Relaxed structures from a DFT study of the recoil ejection of Mo from the surface of initially bare Mo(100), then modified (added S: 2.5 per nm²)

They can include metastable forms, forms that only their symmetry keeps from distorting, and reference structures, such as a clean host or a free molecule. Many lattices were held, and may come from another functional. Learned potentials proposed many of the starting structures, and made any amorphous part.

A slab (56 Mo and 2 S atoms), relaxed in r2SCAN with the first 16 atoms held:
58
Lattice="8.8926 0 0 0 8.8926 0 0 0 24.4" pbc="T T F"
Mo 2.223 0 2
Mo 6.67 0 2
Mo 0 2.223 2
Mo 4.446 2.223 2
Mo 2.223 4.446 2
Mo 6.67 4.446 2
Mo 0 6.67 2
Mo 4.446 6.67 2
Mo 0 0 3.572
Mo 4.446 0 3.572
Mo 2.223 2.223 3.572
Mo 6.67 2.223 3.572
Mo 0 4.446 3.572
Mo 4.446 4.446 3.572
Mo 2.223 6.67 3.572
Mo 6.67 6.67 3.572
Mo 2.223 0.003 5.103
Mo 0.003 2.223 5.103
Mo 4.443 2.223 5.103
Mo 2.223 4.443 5.103
Mo 6.67 4.449 5.103
Mo 4.449 6.67 5.103
Mo 8.89 6.67 5.103
Mo 6.67 8.89 5.103
Mo 0 0 6.707
Mo 4.447 0 6.707
Mo 2.223 2.223 6.683
Mo 6.67 2.223 6.719
Mo 0 4.446 6.707
Mo 4.446 4.446 6.707
Mo 2.223 6.669 6.719
Mo 6.67 6.669 6.683
Mo 2.223 0.005 8.25
Mo 6.67 4.451 8.25
Mo 0.005 2.223 8.251
Mo 4.442 2.223 8.251
Mo 2.223 4.442 8.251
Mo 4.451 6.67 8.251
Mo 8.888 6.67 8.251
Mo 6.67 8.888 8.251
Mo 2.223 2.223 9.811
Mo 6.67 2.223 9.803
Mo 2.223 6.67 9.803
Mo 6.67 6.669 9.811
Mo 0.001 0 9.853
Mo 4.446 0 9.854
Mo -0.001 4.446 9.854
Mo 4.447 4.446 9.853
Mo 2.222 0.112 11.313
Mo 0.115 2.227 11.314
Mo 4.333 2.227 11.313
Mo 2.222 4.331 11.314
Mo 6.668 4.559 11.313
Mo 4.561 6.673 11.314
Mo 8.78 6.673 11.313
Mo 6.669 8.777 11.314
S 6.67 2.222 12.297
S 2.224 6.669 12.297
